* the reaction SiH4* → SiH3* + H* on Mo(110) precovered with 6.2 Br per nm², 1.12 nm² cell: harmonic transition-state theory on optB88-vdW//rev-vdW-DF2 (remark: the same calculation in rev-vdW-DF2 missed its lab check on clean surfaces' barriers; an adsorbed state may be short-lived) base-10 logarithm of the per-site reverse rate constant in s⁻¹ at 300 °C and unit coverages 5.7
* gas-phase reaction CoCl2(OH2) → CoCl2 + H2O: a collision-limit estimate on CCSD(T)//PBE0-D3(BJ) (remark: not checked against measurements) upper-bound log10 k(p→∞) at 200 °C, with k in s⁻¹ 8.2, upper-bound log10 k(p→∞) at 300 °C, with k in s⁻¹ 9.5, upper-bound log10 k(p→∞) at 400 °C, with k in s⁻¹ 10.4
* SiH3N(CH3)2 on Si-terminated tetragonal WSi2(112): r2SCAN+rVV10//rev-vdW-DF2 (remark: the same calculation in rev-vdW-DF2 missed its lab check) Ead (negative = bound) -1.43 eV, formation energy with CH4(g), NH3(g), SiH4(g) and H2(g) as reference species 0.43 eV
* thermal ALD of Cu on Cu(111) from [CuCl]3, then O2, doses: 10 Pa for 2 s then 100 Pa for 10 s, with 5 s purges: a mean-field microkinetic model on rev-vdW-DF2 (worse than guessing on published processes) (remark: this model missed its lab check; growth may be false or begin too cold, as the functionals may put it too far downhill; saturation is unsure, as dense layers rebuild the surface; no growth of Cu, with solid Cu2O favoured; that may be false, as this functional puts deposition too far uphill) net Cu growth per cycle at 400 °C 0.00 atoms/nm²
* clean Si(111)-2×2 with adatoms, band of the antisymmetric Si-H stretch of SiH2 bonded to Cl and Si (one mode per cell) at the reacting site after the step SiH2Cl2(g) → SiH2Cl* + Cl* (at an adatom and the nearest rest atom (bare Si and bare Si)), A_cell = 1.5 nm²: rev-vdW-DF2 (remark: the product may have lower forms) average length of the stretching bonds 1.496 Å
* amorphous indium gallium zinc oxide with an atomic ratio of In:Ga:Zn = 4:1:1, O atom (bonded to 3 In and 1 Zn; 2.96 Å from the defect) at an O vacancy holding one H (charge -1; as H on metal; the missing O was bonded to 3 In and 1 Zn; nearest metals Ga at 1.7 Å, In at 1.7 Å, In at 2.5 Å, In at 2.9 Å and Zn at 3.2 Å): r²SCAN (remark: not checked against measurements; a learned potential made the glass; metals trap two of the electrons, and in HSE06 such forms are almost never as stable as charge +1; without the cell's charged background, about 0.2 eV higher per unit of positive charge; with the core hole its sign may differ) O 1s binding energy shift without final-state effects, relative to the O average in the defect-free film -0.11 eV, O 1s BE shift (initial state only, same atom, defective minus pristine) 0.04 eV
* AlNi [Pm-3m, cubic], vacancy-mediated migration of Ge, substituting for Ni, as a complex with a vacant Ni site: PBEsol on r2SCAN geometries (remark: the same calculation in r2SCAN missed its lab check; an upper bound) extrinsic diffusion activation energy (fixed vacancy concentration) 2.50 eV
* HBr on hydroxylated β-Ga2O3(010) with 5.8 μ1-OH and 5.8 bridging OH per nm², adsorbed as the whole molecule, 0.73 per square nanometre: r2SCAN+rVV10 (remark: not checked against measurements; at best metastable, as a reacted form is lower in r2SCAN+rVV10) energy of adsorption, negative when adsorption is favorable -0.40 eV
* intermediate in the aqueous cleavage of the Ti-N bond of Ti(OH)3-NHTi(OH)3 (a cluster model of the oxidised surface of a nitride of Ti) by acetic acid, 3 further explicit waters, etchant at 1 mol/L, a path on which the metal first binds the new group; at this point: with the bond whole and a new group other than water on the metal: B3LYP-D4/C-PCM Ti-N bond distance (bond to the leaving group) 2.161 Å
* Cl2 adsorption complex on clean Ta(110), coverage 0.81 per nm², reacted: split into 2 × Cl (on Ta), 1 Cl-Cl bond opened: r2SCAN+rVV10 shortest bond length between an Cl atom of the adsorbate and an Ta atom of the surface 2.55 Å
* SiO2-covered Si(001) (model #2), Si atom (bonded to 1 O at 1.65 Å and 3 Si at 2.32 to 2.41 Å; 4.0 Å from the defect's centre; 2.7 Å into the Si from the interface) at a regular Si-Si bond with added H (charge -1; 1.6 Å into the Si from the interface) in a stack: PBEsol ΔSCF on HSE06 geometries (remark: atoms' shifts narrowly missed their lab check; one small model of the interface; the frozen core made Si's shifts 12% too large in test molecules) change in the same atom's Si 2p binding energy on introducing the defect -0.61 eV, initial-state component of the Si 2p CLS vs. the same atom in the defect-free cell -0.65 eV, final-state relaxation contribution to the Si 2p BE shift vs. the same atom with no defect 0.04 eV
* oxygen vacancy (V_O) in amorphous indium gallium zinc oxide with In:Ga:Zn = 1:3:6, 154-atom supercell, sample 7: HSE06 + transition-state theory with r2SCAN prefactors (remark: a learned potential made the glass; not checked against measurements) base-10 logarithm of the defect diffusivity in cm²/s at 100 °C, Fermi energy at the conduction band edge, with trapping at charge 0 -32.6, base-10 logarithm of the defect diffusivity in cm²/s at 200 °C, Fermi energy at the conduction band edge, with trapping at charge 0 -26.1, base-10 logarithm of the defect diffusivity in cm²/s at 300 °C, Fermi energy at the conduction band edge, with trapping at charge 0 -21.9, base-10 logarithm of the defect diffusivity in cm²/s at 400 °C, Fermi energy at the conduction band edge, with trapping at charge 0 -18.9
* the reaction Si(CH3)(N(C(CH3)(NCH3))(CH3))* → Me-amd* + SiCH3* on Ir(111), Me-amd: N,N'-dimethylacetamidinate: harmonic transition-state theory on RPBE//rev-vdW-DF2 200 °C forward rate constant, log10(k/s⁻¹) 11.1, 300 °C forward rate constant, log10(k/s⁻¹) 11.5, 400 °C forward rate constant, log10(k/s⁻¹) 11.7, base-10 logarithm of the per-site reverse rate constant in s⁻¹ at 300 °C and unit coverages 5.1
* polar orthorhombic (Pca21) HfO2 with Y on 12.5% of the cation sites and Ta on 12.5% of the cation sites, fully relaxed, single Hf24Y4Ta4O64 SQS: r2SCAN+rVV10 (remark: not checked against measurements) tr(ε∞)/3 4.78
* surface reaction CCHCHO* + O* ⟶ CCHCO* + OH* on the Co(0001) slab: harmonic transition-state theory on optB88-vdW//rev-vdW-DF2 (remark: the same calculation in rev-vdW-DF2 missed its lab check on barriers) log10 k_fwd (s⁻¹ per site, unit coverages) at 200 °C -1.9, log10 k_fwd (s⁻¹ per site, unit coverages) at 300 °C 0.6, log10 k_fwd (s⁻¹ per site, unit coverages) at 400 °C 2.4, base-10 logarithm of the per-site reverse rate constant in s⁻¹ at 300 °C and unit coverages 4.0
* clean GaN(0001) with N adatoms, strained by +3.0% in its plane, reaction 2 N (adatoms) → N2(g) (desorption of a group V dimer) at two adatoms in neighbouring hollows (bare N and bare N), not counting the cost of moving one adatom there from the 2×2 pattern, 1.11 nm² cell: transition-state theory on RPBE//r2SCAN+rVV10 (remark: not checked against measurements; a spin crossing wasn't calculated; the surface rearranged as it relaxed) base-10 logarithm of the barrier-crossing rate constant in s⁻¹ at 700 °C 1.2, base-10 logarithm of the barrier-crossing rate constant in s⁻¹ at 900 °C 3.4, base-10 logarithm of the barrier-crossing rate constant in s⁻¹ at 1100 °C 4.9